DFT-PBE run on NbZrCrN3 (space group I4mm), -0.5% biaxial strain in the (001) plane finished: magnetization M = 0.00 Bohr magnetons per atom
DFT-r2SCAN run on NbVSe4 (space group Pmma, no. 51) finished: magnetization M = 0.33 Bohr magnetons per atom
DFT-PBE run on Pb3ZrHf2O9 (space group P4/mmm) (remark: doubtful: it includes the strain energy of another functional's geometry) finished: formation energy per atom = -2.52 eV/atom
DFT-PBEsol run on SnZnCu2O4 (space group P-3m1, no. 164), biaxially strained by -0.5% in the (0001) plane finished: electronic density of states near the Fermi level (within about 0.2 eV) = 0.568 states/eV per atom, E_strain = 0.456 meV atom⁻¹, average of the two in-plane principal stresses (tension taken as positive) = -0.709 GPa